## 4H-SiC (P6_3mc), (Mg_Si + Si_C) complex, 4H polytype, charge -1, C3v symmetry, local vibrational mode: the 2nd highest of 4, mostly of atoms other than the defect's Mg, 2-fold degenerate, in a phonon gap
r²SCAN results
remark: its lab check passed, but had no case like this
isotope shift of the harmonic wavenumber (²⁶Mg in place of ²⁴Mg at the defect's Mg): -0.7 cm-1